DFT results

According to DFT-PBEsol, CoAg (space group R-3m, #166) (biaxial ε_∥ = -0.8%, (0001) plane) (remark: doubtful) has an E_MCA (positive: easy axis, negative: easy plane) of -0.109 meV/atom.